Simulation summary

trigonal Mg3Cd2ZnTe6 (P3m1) was studied in HISS, where its calculated smallest direct gap equals 2.271 eV.
Within r2SCAN+rVV10, Au2Tl2I3Br5 (P1) is found to have a mean distance from I to its nearest neighbour of 2.619 Å.
Within evGW0@r2SCAN, bismuthinite (bismuth sulfide) is found to have a calculated smallest direct gap of 1.960 eV. In the lab, Bi2S3 (Pnma) shows a smallest direct gap of 1.7 eV (electrodeposited film).
Within PBEsol, Ruddlesden–Popper Sr3Ti2O7 (I4/mmm) (sheared by +2.25% between the [100] and [001] axes) is found to have an energy relative to the unstrained cell of 1.602 meV/atom and a shear stress of 1.792 GPa.
monoclinic Sc2SeS2 (Pm) was studied in ωB97X (remark: doubtful: it includes the strain energy of another functional's geometry), where its energy of mixing from Sc2Se3 and Sc2S3 in the P21/m structure equals 6.997 meV/atom.
Within HSE06, tetragonal MgCuTeF (P4/nmm) is found to have a lowest optical phonon at the zone centre (negative if imaginary) of 43.95 cm⁻¹.
orthorhombic Al4GaP4As (Imm2) was studied in GFN1-xTB (tight binding), where its elastic Debye temperature equals 421.0 K.
Within HISS+SOC, Mg2HfO4 (Imma) is found to have a calculated band gap of 6.85 eV.
rhombohedral Pb5Se4Te (R3m) was studied in r2SCAN-L, where its volume equals 33.5 Å³ per atom.
Within PBEsol, monoclinic Au3BiSe4 (C2/m) (in the Ag3BiSe4 lattice) is found to have a density of states within about 0.2 eV of the Fermi level of 0.291 states/eV per atom.
Within HSE06, hexagonal Sn2PbSi (P-6m2) (-2% uniaxial strain parallel to [0001]) is found to have an energy relative to the unstrained cell of 3.840 meV/atom and a uniaxial stress, positive in tension of -1.894 GPa.
cubic ZrAu2Ga (Fm-3m) (in the ZrCu2Ga lattice) was studied in WC, where its density of states within about 0.2 eV of the Fermi level equals 0.299 states/eV per atom.
trigonal W2MoGeC4 (P3m1) was studied in r2SCAN, where its volume equals 12.6 Å³ per atom.
Within WC, L12 NiAu3 is found to have a density of states within about 0.2 eV of the Fermi level of 0.756 states/eV per atom and an energy relative to the P4/mmm structure of 53.88 meV/atom.
orthorhombic ZrRhPtPd (Pmmm) was studied in PBEsol, where its volume equals 15.4 Å³ per atom.
monoclinic K2CrOCl5 (Cm) was studied in PBEsol, where its net moment equals 0.11 μB per atom.
monoclinic Ti2Mo2N3 (C2/m) was studied in r2SCAN, where its energy of formation equals -1.13 eV per atom.
monoclinic FrKBrCl (P2/m) was studied in r2SCAN+D3(BJ), where its volume equals 39.7 Å³ per atom.
Within PET-MAD-S 1.6 (machine-learned potential), monoclinic In2SbAlP3As (Pm) is found to have a volume of 25.4 Å³ per atom.
CsRbY2O4 (P-6m2) was studied in MACE-MPA-0 (machine-learned potential), where its energy of formation equals -2.78 eV per atom.
Within LDA, Cu2HgZrSe2Te2 (Fmm2) (+2% biaxial strain in the (100) plane, other dimensions held) is found to have an energy relative to the unstrained cell of 8.760 meV/atom and a mean in-plane stress, positive in tension of 2.652 GPa.
tetragonal Fe3GaAl2 (P4/mmm) (-3.6% isotropic strain within the (001) plane) was studied in PBEsol, where its net moment equals 0.35 μB per atom.
Within HSE06, rhombohedral Ta2Cr3Mn (R-3m) is found to have a volume of 13.3 Å³ per atom.
trigonal CdHgZn2Se4 (P3m1) was studied in PET-OMAD-S (machine-learned potential), where its energy of formation equals -0.50 eV per atom.